Simulation summary

Ni2Al3 (space group P-3m1), I migration by the interstitial mechanism, at rest I takes a site of Al and pushes that atom out, in the fastest direction, along [001], under 1 bar of I2, as if the solution stayed dilute and no compound formed; r²SCAN+rVV10 + harmonic transition-state theory on rescaled r²SCAN geometries and vibrations (remark: not checked against measurements; the lowest interstitial has a host atom off its site, which may take a high barrier to reach; in the undisturbed crystal it would dissolve less, bind to vacancies much more strongly and perhaps move faster; one saddle of the network is mostly a move of host atoms, with an assumed prefactor; reaching this path from the most stable site may cost more); log₁₀ of the permeability Φ (atoms m⁻¹ s⁻¹) at 100 °C -59.2; log₁₀ of the permeability Φ (atoms m⁻¹ s⁻¹) at 400 °C -25.2; log₁₀ of the permeability Φ (atoms m⁻¹ s⁻¹) at 800 °C -9.3
RhSi (space group Pnma), Cl migration by the interstitial mechanism, at rest Cl takes a site of Si and pushes that atom out, in the fastest direction, along [010], under 1 bar each of HCl and H2, as if the solution stayed dilute and no compound formed; r²SCAN + harmonic transition-state theory (remark: not checked against measurements; the small cell strains the saddle, raising its energy; one hop wasn't confirmed by a DFT saddle, so a barrier may be higher); log₁₀ of the permeability Φ (atoms m⁻¹ s⁻¹) at 100 °C -79.7; log₁₀ of the permeability Φ (atoms m⁻¹ s⁻¹) at 400 °C -36.5; log₁₀ of the permeability Φ (atoms m⁻¹ s⁻¹) at 800 °C -16.4
TiN (titanium nitride) (space group Fm3̄m, #225), interstitial carbon (Cᵢ) diffusion, lowest-energy state has C occupying a N site with that N displaced, partial pressures of CH₄ and H₂ both 1 bar, assuming dilute solution and no compound; r²SCAN + harmonic transition-state theory (remark: not checked against measurements; a lower path may have been missed); log₁₀ of the permeability Φ (atoms m⁻¹ s⁻¹) at 100 °C -87.2; log₁₀ of the permeability Φ (atoms m⁻¹ s⁻¹) at 400 °C -35.9; log₁₀ of the permeability Φ (atoms m⁻¹ s⁻¹) at 800 °C -11.9
Fe (iron) (space group Im3̄m, #229), interstitial chlorine (Clᵢ) diffusion, ferromagnetic host, exposed to HCl and H₂ at 1 bar each, treated as a dilute solid solution with no compound precipitation; PBEsol + harmonic transition-state theory on rescaled RPBE geometries and vibrations (remark: not checked against measurements; the small cell strains the interstitial, raising its energy; the small cell strains the saddle, raising its energy); log₁₀ of the permeability Φ (atoms m⁻¹ s⁻¹) at 100 °C -58.9; log₁₀ of the permeability Φ (atoms m⁻¹ s⁻¹) at 400 °C -25.0; log₁₀ of the permeability Φ (atoms m⁻¹ s⁻¹) at 800 °C -9.2
tantalum aluminum carbide (Ta₂AlC) (space group P6₃/mmc, #194), interstitial nitrogen (Nᵢ) diffusion, direction of maximum diffusivity, lying in (001), in 1 bar NH₃ + 1 bar H₂, extrapolated from the dilute limit ignoring compound formation; r²SCAN + harmonic transition-state theory (remark: not checked against measurements; one saddle of the network is mostly a move of host atoms, with an assumed prefactor; beyond the dilute limit, so only a formal value); log₁₀ of the permeability Φ (atoms m⁻¹ s⁻¹) at 100 °C -1.4; log₁₀ of the permeability Φ (atoms m⁻¹ s⁻¹) at 400 °C 9.7; log₁₀ of the permeability Φ (atoms m⁻¹ s⁻¹) at 800 °C 15.1
HfN (hafnium nitride) (space group Fm3̄m, #225), interstitial helium (Heᵢ) diffusion, in a 1 bar helium atmosphere, treated as a dilute solid solution with no compound phases; r²SCAN + harmonic transition-state theory (remark: not checked against measurements); log₁₀ of the permeability Φ (atoms m⁻¹ s⁻¹) at 100 °C -58.4; log₁₀ of the permeability Φ (atoms m⁻¹ s⁻¹) at 400 °C -25.2; log₁₀ of the permeability Φ (atoms m⁻¹ s⁻¹) at 800 °C -9.8
TiC (titanium carbide) (space group Fm3̄m, #225), interstitial chlorine (Clᵢ) diffusion, lowest-energy state has Cl occupying a C site with that C displaced, partial pressures of HCl and H₂ both 1 bar, assuming dilute solution and no compound; PBEsol + harmonic transition-state theory on rescaled r²SCAN geometries and vibrations (remark: not checked against measurements; the lowest interstitial has a host atom off its site, which may take a high barrier to reach; the small cell strains the saddle, raising its energy; a lower path may have been missed); log₁₀ of the permeability Φ (atoms m⁻¹ s⁻¹) at 100 °C -115.0; log₁₀ of the permeability Φ (atoms m⁻¹ s⁻¹) at 400 °C -55.5; log₁₀ of the permeability Φ (atoms m⁻¹ s⁻¹) at 800 °C -27.8
Ni3Al (space group Pm-3m), N migration by the interstitial mechanism, under 1 bar of N2, as if the solution stayed dilute and no compound formed; r²SCAN+rVV10 + harmonic transition-state theory on rescaled r²SCAN geometries and vibrations (remark: not checked against measurements; run without spin, though r2SCAN would give the crystal moments); log₁₀ of the permeability Φ (atoms m⁻¹ s⁻¹) at 400 °C 3.7; log₁₀ of the permeability Φ (atoms m⁻¹ s⁻¹) at 800 °C 9.3